Computed values

## TiO$_2$(101) (anatase, initially bare) after HF adsorption to a surface coverage of 5.2 per square nanometer, cell area 1.16 nm²
r2SCAN+rVV10 results
remark: from a provisional projection
mean F-Ti ICOHP (added F bonded to 1 Ti): -5.79 eV
mean F-Ti bond order ICOBI (added F bonded to 1 Ti): 0.84